Formula, Space group, Case, Functional, Result
Mo2GaC, No. 166, in the unit cell of Cr2GaC, PBEsol+DMFT, highest long-lived on-site d-electron moment in the paramagnetic (PM) phase 0.141 μB; largest instantaneous d-electron local moment 1.736 μB; QP mass enhancement 1.098
ferroselite (iron diselenide), -, -, PBEsol+DMFT, highest long-lived on-site d-electron moment in the paramagnetic (PM) phase 0.083 μB; largest instantaneous d-electron local moment 1.504 μB
NiGe2, Pnnm, on the lattice of PtGe2, PBEsol+DMFT, highest long-lived on-site d-electron moment in the paramagnetic (PM) phase 0.048 μB; largest instantaneous d-electron local moment 1.008 μB; QP mass enhancement 1.121
VMo2, No. 63, -, PBEsol+DMFT, highest long-lived on-site d-electron moment in the paramagnetic (PM) phase 0.111 μB; largest instantaneous d-electron local moment 1.844 μB; QP mass enhancement 1.162
ZrNbW, No. 74, -, PBEsol+DMFT, highest long-lived on-site d-electron moment in the paramagnetic (PM) phase 0.072 μB; largest instantaneous d-electron local moment 1.736 μB; QP mass enhancement 1.038
TiWAl, P63/mmc, -, PBEsol+DMFT, highest long-lived on-site d-electron moment in the paramagnetic (PM) phase 0.093 μB; largest instantaneous d-electron local moment 1.629 μB; QP mass enhancement 1.082
CoSiO3, Pmma, -, PBEsol+DMFT, highest long-lived on-site d-electron moment in the paramagnetic (PM) phase 2.885 μB; largest instantaneous d-electron local moment 2.909 μB
Ti3RhMnCo, No. 139, -, PBEsol+DMFT, highest long-lived on-site d-electron moment in the paramagnetic (PM) phase 0.432 μB; largest instantaneous d-electron local moment 1.819 μB; QP mass enhancement 1.429
TaCrSiC3, No. 156, -, PBEsol+DMFT, highest long-lived on-site d-electron moment in the paramagnetic (PM) phase 1.693 μB; largest instantaneous d-electron local moment 2.401 μB
FePdPt2, No. 123, +0.75% [110] uniaxial strain, PBEsol+DMFT, highest long-lived on-site d-electron moment in the paramagnetic (PM) phase 2.934 μB; largest instantaneous d-electron local moment 3.065 μB
Ca2Co4B4ON, Cmmm, -1.2% uniaxial strain along [100], PBEsol+DMFT, highest long-lived on-site d-electron moment in the paramagnetic (PM) phase 0.171 μB; largest instantaneous d-electron local moment 1.407 μB; QP mass enhancement 1.445
RuRh3, No. 194, -, PBEsol+DMFT, highest long-lived on-site d-electron moment in the paramagnetic (PM) phase 0.229 μB; largest instantaneous d-electron local moment 1.640 μB; QP mass enhancement 1.241
Ti2SiGe, No. 47, -, PBEsol+DMFT, highest long-lived on-site d-electron moment in the paramagnetic (PM) phase 0.126 μB; largest instantaneous d-electron local moment 1.612 μB; QP mass enhancement 1.155
triiron aluminide, No. 225, -, PBEsol+DMFT, highest long-lived on-site d-electron moment in the paramagnetic (PM) phase 2.209 μB; largest instantaneous d-electron local moment 2.537 μB
nickel(II) telluride, No. 166, -, PBEsol+DMFT, highest long-lived on-site d-electron moment in the paramagnetic (PM) phase 0.086 μB; largest instantaneous d-electron local moment 1.009 μB; QP mass enhancement 1.327
SrNiSiGe2, Fmm2, -, PBEsol+DMFT, highest long-lived on-site d-electron moment in the paramagnetic (PM) phase 0.026 μB; largest instantaneous d-electron local moment 0.967 μB; QP mass enhancement 1.070
cobalt phosphosulfide, No. 31, -, PBEsol+DMFT, highest long-lived on-site d-electron moment in the paramagnetic (PM) phase 0.000 μB; largest instantaneous d-electron local moment 1.306 μB
L10 MnPd, -, +2% [001] uniaxial strain, PBEsol+DMFT, highest long-lived on-site d-electron moment in the paramagnetic (PM) phase 3.964 μB; largest instantaneous d-electron local moment 4.047 μB
CaNi2Cd, R-3m, -, PBEsol+DMFT, highest long-lived on-site d-electron moment in the paramagnetic (PM) phase 0.086 μB; largest instantaneous d-electron local moment 0.903 μB; QP mass enhancement 1.371
NbIr3, R-3m, -, PBEsol+DMFT, highest long-lived on-site d-electron moment in the paramagnetic (PM) phase 0.049 μB; largest instantaneous d-electron local moment 1.690 μB; QP mass enhancement 1.011
MgTiPtPd, F-43m, -, PBEsol+DMFT, highest long-lived on-site d-electron moment in the paramagnetic (PM) phase 0.239 μB; largest instantaneous d-electron local moment 1.621 μB; QP mass enhancement 1.160
Lu2IrNi3, No. 166, -, PBEsol+DMFT, highest long-lived on-site d-electron moment in the paramagnetic (PM) phase 0.099 μB; largest instantaneous d-electron local moment 1.038 μB; QP mass enhancement 1.353
MnRh2Si, Fm-3m, -, PBEsol+DMFT, highest long-lived on-site d-electron moment in the paramagnetic (PM) phase 3.850 μB; largest instantaneous d-electron local moment 3.961 μB
TiB3N4, Pm, -, PBEsol+DMFT, highest long-lived on-site d-electron moment in the paramagnetic (PM) phase 0.215 μB; largest instantaneous d-electron local moment 1.425 μB; QP mass enhancement 1.277